r²SCAN predicts that Cu4RbSe3 (P4/mmm, tetragonal) has a L* of 52, a CIELAB a* of -2, a color parameter b* of -1 and a CIELAB chroma C* of 2.

r²SCAN predicts that CuRuMg4La2 (Amm2, orthorhombic) has a L* of 80, a CIELAB a* of 1, a color parameter b* of 2 and a CIELAB chroma C* of 2.

r²SCAN predicts that ZnPtZr (Pnma, orthorhombic) has a L* of 79, a CIELAB a* of 2, a color parameter b* of 5 and a CIELAB chroma C* of 5.

r²SCAN gives IrNi2Si (P4/mmm, tetragonal) a L* of 84, a CIELAB a* of 0.00, a color parameter b* of 3 and a CIELAB chroma C* of 3.

r²SCAN predicts that LuNi2Si2 (I4/mmm) has a L* of 72, a CIELAB a* of 6, a color parameter b* of 7 and a CIELAB chroma C* of 9.

r²SCAN predicts that In7Ni2Ca3 (Cmmm, orthorhombic) has a L* of 86, a CIELAB a* of 0.00, a color parameter b* of 8 and a CIELAB chroma C* of 8.

r²SCAN predicts that Ag2Sc3 (I4/mmm, tetragonal) has a L* of 75, a CIELAB a* of -1, a color parameter b* of 7 and a CIELAB chroma C* of 7.

r²SCAN gives PtTmP (P-6m2, hexagonal) a L* of 71, a CIELAB a* of 2, a color parameter b* of 7 and a CIELAB chroma C* of 7.

r²SCAN predicts that PdIrZr3 (Cmcm, orthorhombic) has a L* of 79, a CIELAB a* of 2, a color parameter b* of 6 and a CIELAB chroma C* of 7.

r²SCAN+rVV10 predicts that SnAg3Y3Se8 (R-3m, rhombohedral) has a L* of 61, a CIELAB a* of -3, a color parameter b* of -4 and a CIELAB chroma C* of 5.

r²SCAN predicts that GaAgScLa (F-43m, cubic) has a L* of 72, a CIELAB a* of 6, a color parameter b* of -5 and a CIELAB chroma C* of 8.

r²SCAN gives Ga2AuBa (Cmcm, orthorhombic) a L* of 75, a CIELAB a* of 1, a color parameter b* of 2 and a CIELAB chroma C* of 2.